Computed values

## Sr2Pt3Al4Ge in P-4m2, Ga substituting for Ge, 1 in 4
rev-vdW-DF2 results
remark: doubtful: it includes the strain energy of another functional's geometry
substitution energy E_sub: -0.1 eV

## TiRuRhZn, (110) slab, slab thickness of about 9 Å
HSE06 hybrid DFT results
work function Φ: 4.6 eV